DFT results

With HISS, we obtain for W2Ta3Ni in Cm a density of states within about 0.2 eV of the Fermi level of 0.561 states/eV per atom.

With HSE06 hybrid DFT, we obtain for Hg4AgAl3 in P4/mmm a density of states within about 0.2 eV of the Fermi level of 0.330 states/eV per atom.

With DFT (PBEsol), we obtain for PtCoO2 delafossite (-3% strain along the [1-100] axis, no transverse cell relaxation) a density of states within about 0.2 eV of the Fermi level of 0.182 states/eV per atom, a mean Fermi velocity of 6.147 10⁵ m/s, an energy relative to the unstrained cell of 11.34 meV/atom and a uniaxial stress, positive in tension of -12.52 GPa.

Calculations on Ti3Cr2 in R-3m with SOGGA11 yield a density of states within about 0.2 eV of the Fermi level of 1.004 states/eV per atom.

With optB86b-vdW, we obtain for Pt7Co in Fm-3m a density of states within about 0.2 eV of the Fermi level of 1.574 states/eV per atom, a spin polarisation near the Fermi level of -27.72 % and a largest spin moment on one atom of 2.068 μB.

With WC, we obtain for Y2BiC2 in I4/mmm (at the lattice parameters of Y2BiO2) a density of states within about 0.2 eV of the Fermi level of 0.749 states/eV per atom.

With DFT (PBEsol), we obtain for NbV5 in P-3m1 a density of states within about 0.2 eV of the Fermi level of 1.628 states/eV per atom.

With r2SCAN meta-GGA, we obtain for Pt5InGe in P4/mmm (under biaxial strain of -0.75% in the (001) plane) a density of states within about 0.2 eV of the Fermi level of 0.409 states/eV per atom, an energy relative to the unstrained cell of 1.605 meV/atom and a mean in-plane stress, positive in tension of -2.215 GPa.

Calculations on Mn2SnGe in I4mm (under biaxial strain of +2% in the (001) plane) with HSE06 hybrid DFT yield a density of states within about 0.2 eV of the Fermi level of 0.227 states/eV per atom, a mean Fermi velocity of 2.340 10⁵ m/s, an energy relative to the unstrained cell of 7.564 meV/atom and a mean in-plane stress, positive in tension of 4.384 GPa.

Calculations on RuCo2NiPtAl5 in Amm2 with HSE06 hybrid DFT yield a density of states within about 0.2 eV of the Fermi level of 0.294 states/eV per atom.

With HSE06 hybrid DFT, we obtain for TaSi3C4 in Amm2 a density of states within about 0.2 eV of the Fermi level of 0.176 states/eV per atom.

Calculations on BaTaO3 in Pm-3m with DFT (PBEsol) yield a density of states within about 0.2 eV of the Fermi level of 0.229 states/eV per atom.

Calculations on Ti2VS3Se3 in Cm (on the lattice of Mo2VS3Se3) with rev-vdW-DF2 yield a density of states within about 0.2 eV of the Fermi level of 0.542 states/eV per atom, a spin polarisation near the Fermi level of 36.59 % and a largest spin moment on one atom of 0.688 μB.

Calculations on CoIr2Si4 in C2/m (at the lattice parameters of CoIr2Ge4) with optPBE-vdW yield a density of states within about 0.2 eV of the Fermi level of 0.338 states/eV per atom, a spin polarisation near the Fermi level of 1.10 % and a largest spin moment on one atom of 0.417 μB.

Calculations on TiFeSn in P63/mmc with DFT (PBEsol) yield a density of states within about 0.2 eV of the Fermi level of 0.939 states/eV per atom.

With rev-vdW-DF2, we obtain for NbSn2S6 in P-31m a density of states within about 0.2 eV of the Fermi level of 0.261 states/eV per atom.